First-principles data

beta-silicon nitride (P63/m), complex formed by an O atom occupying a N lattice site and a B atom occupying a Si lattice site, charge -1, spin 1/2, on the N site with 3 Si at a mean 1.74 Å, about C1 symmetry, nucleus: N with 1 B at 1.54 Å and 2 Si at 1.70 to 1.71 Å, 1.54 Å from the atom with the most spin by r2SCAN on HSE06 geometries (remark: this charge is never the stable one; in a test radical the isotropic part was over 25% off the all-electron value) => isotropic ¹⁴N hfcc 18.2 MHz, ¹⁴N anisotropic hyperfine constant b (A∥ = a + 2b) 1.89 MHz
gallium nitride, complex formed by a vacancy on the Ga sublattice and a Si atom occupying a Ga lattice site, charge 0, spin 1, about C1 symmetry, nucleus: N with 3 Ga at 1.91 to 1.93 Å, 3.6 Å from the atom with the most spin by PBEsol on HSE06 geometries (remark: the ground state is unsure) => isotropic ¹⁴N hfcc 12.2 MHz, ¹⁴N anisotropic hyperfine constant b (A∥ = a + 2b) 14.9 MHz, C_Q(¹⁴N) 2.51 MHz, ∫(ρ↑ − ρ↓) dV over the atom's Voronoi cell 0.659 electrons